First-principles data

Crystal & Space group & System & Theory & Remark & Result \\
\hline
hydrogen-terminated silicon (110) with one Si-H bond per top-layer atom & - & etch step (*Si)(*SiH)2SiH + HBr(g) → (*SiH)2SiHBr + *SiH (HBr breaking the Si-Si back bond), 1.25 nm² surface cell & transition-state theory on HSE06-D3(BJ)//r²SCAN+rVV10 with a ωB97M-V cluster correction & r2SCAN+rVV10 missed its lab check on barriers & log10(r/s⁻¹) for barrier crossing per vacant site from the gas at 1 Torr and 25 °C -34.2; log10(r/s⁻¹) for barrier crossing per vacant site from the gas at 1 Torr and 250 °C -18.2; log10(r/s⁻¹) for barrier crossing per vacant site from the gas at 1 Torr and 600 °C -9.6; log10 of the rate constant in s⁻¹ for reaction from the adsorbed state at 25 °C -27.0 \\
dried amorphous SiO2, with strained, exposed Si and 1.4 free OH per nm² & - & O atom (in CO2; bonded to C; accepting an H bond from O) of reacted CO2 (inserted into a surface Si-O bond), coverage 0.69 per nm² & HSE06 ΔSCF on r²SCAN+rVV10 geometries & not checked against measurements; one small patch, and a learned potential made the glass; the surface is metastable, as it has a lower form; other products may be lower & O 1s core-electron binding energy shift (ΔCEBE) relative to O bound to C in an isolated CO$_2$ molecule -3.39 eV \\
monoclinic HfO$_2$ & P2$_1$/c, #14 & point defect $\mathrm{Nb_{Hf}}$, charge -1, spin 1, about C1 symmetry, nucleus: O with 3 Hf at 2.11 to 2.21 Å and 1 Nb at 2.26 Å, 2.26 Å from the atom with the most spin & HSE06 & - & integrated p spin density inside the atomic PAW sphere 0.005 electrons \\
gaseous AlMe2(OAc)⁺ & - & doublet, cation of: (acetato)dimethylaluminium & ωB97X-D3(BJ) & - & energy of zero-point vibrations 3.321 eV \\
amorphous InGaZnO4 & - & O atom (bonded to 1 In and 2 Ga; 3.60 Å from the defect) at an O vacancy holding one H (charge +1; as H on metal; the missing O was bonded to 3 In and 1 Ga; nearest metals Ga at 1.9 Å, In at 2.2 Å, In at 2.4 Å, In at 2.6 Å and Ga at 3.6 Å) & HSE06 on r²SCAN geometries & such values missed their lab check; a learned potential made the glass & NQCC C_Q for ¹⁷O 5.67 MHz \\
detachment of one carbon atom from a C4* star to form CCC* and C* on Ru(10$\bar{1}$5) & - & star-C4: three bare carbon atoms around a fourth & optB88-vdW//rev-vdW-DF2 & the same calculation in rev-vdW-DF2 missed its lab check & activation energy from the adsorbed reactant 0.46 eV \\
reaction Mo((CH3)3CN)2(N(CH3)2)2(g) + 8/3 O3(g) → Mo(s) + 2 CH3C(CH2)CH3(g) + 4 CO2(g) + 7 H2(g) + 2 N2(g) & - & - & optB88-vdW//rev-vdW-DF2 & this method missed its lab check, putting depositions too far uphill & ZPE-uncorrected reaction energy (electronic energies only) -15.72 eV; Δ$_r$G at 200 °C, p$_i$ = 1 bar for every gas -24.40 eV; Δ$_r$G at 300 °C, p$_i$ = 1 bar for every gas -25.89 eV; Δ$_r$G at 400 °C, p$_i$ = 1 bar for every gas -27.40 eV \\
SiH2(NMe2)2 adsorbed on bare anatase TiO2(101) & - & molecular adsorption, coverage 0.86 nm⁻² & r²SCAN+rVV10 in VASP & not checked against measurements; partly dissociated, with a bond stretched by over 18% & E$_{ads}$ (negative for stable adsorption) -1.63 eV \\